First-principles data

CH3-functionalized a-SiO2 with 4.1 Si-CH3 sites per nm², O atom (in C5H2F6O2; bonded to H and C; donating an H bond to O) of reacted hexafluoroacetylacetone (enol) (turned into C6H5F6O2 (with CH3 from the slab, on Si)), coverage 0.69 per nm² | PBEsol ΔSCF on r²SCAN+rVV10 geometries (remark: its lab check passed, but had no case like this; one small patch, and a learned potential made the glass; other products may be lower) | oxygen 1s ionisation energy referred to the adsorbate-free surface's vacuum level after calibration against a single measured line: 538.49 eV | oxygen 1s core-electron binding energy shift (ΔCEBE) from the same level in the substrate: 1.19 eV
Rh (Fm-3m, cubic), self-supporting film (orientation (111), thickness 0.66 nm), 3 atomic layers, with 8 F atoms/nm² adsorbed in an ordered layer on the top face | PBEsol on rescaled r²SCAN geometries | Fermi-level DOS normalized per conductor atom: 1.39 states/(eV atom)
beta-N4Si3, point defect P_Si, net spin 0 μB at charge -1 and 1 μB at charge -2 | DD-r²SCAN (remark: it has rearranged away from the named sites; one charge is never the lowest (negative U); from an extrapolated curve; such values missed their lab check) | ΔE_rel at q = -2, initial geometry q = -1: 1.79 eV | Huang-Rhys parameter for charge state -2, from the relaxed geometry of charge state -1: 44
amorphous InGa3Zn2O8 capped with amorphous HfO2, O atom (bonded to 2 Ga at 1.84 to 1.91 Å and 1 In at 2.16 Å; 3.1 Å into the amorphous InGa3Zn2O8 from the interface) in a stack | hybrid DFT (HSE06) (remark: one small model of the interface) | IAO-derived net atomic charge q(O) in the ground state: -0.80 e